DFT results

Within RPBE//r²SCAN+rVV10, the reaction OH* + aniline → NHPh* + H2O (surface group's replacement) on hydroxylated bixbyite Y2O3(111), with 3.1 bridging OH per nm² (1.94 nm² cell) (remark: not checked against measurements; the product isn't quite the equation's) is found to have a ΔE_rxn from the separated reactants to the separated products of 1.49 eV, a reaction energy excluding product desorption (separated reactants to adsorbed products) of 0.68 eV and a desorption energy of the gas-phase product of 0.82 eV.